DFT results

DFT-r2SCAN gives K3Yb(OH)6 (C2/c) a shear modulus of 13 GPa and a Young's modulus of 34 GPa.
DFT-r2SCAN gives Ag2Hg2InV3O12 (Cc) a shear modulus of 15 GPa and a Young's modulus of 43 GPa.
r2SCAN+rVV10 predicts that Rb2Sc6Te9 (P-62m) has a shear modulus of 19 GPa and a Young's modulus of 49 GPa.
DFT-r2SCAN predicts that NaCaBiMoO6 (P2_1) has a shear modulus of 19 GPa and a Young's modulus of 48 GPa.
DFT-PBEsol gives Ni2TaSi (P6_3/mmc) a shear modulus of 108 GPa and a Young's modulus of 280 GPa.
DFT-r2SCAN predicts that LuYO2(O2) (Cm) has a shear modulus of 69 GPa and a Young's modulus of 181 GPa.
DFT-r2SCAN gives potassium neodymium double tungstate (I-4) a shear modulus of 36 GPa and a Young's modulus of 95 GPa.
DFT-r2SCAN gives Zn2Be2SeS3 (Pmn2_1) a shear modulus of 46 GPa and a Young's modulus of 117 GPa.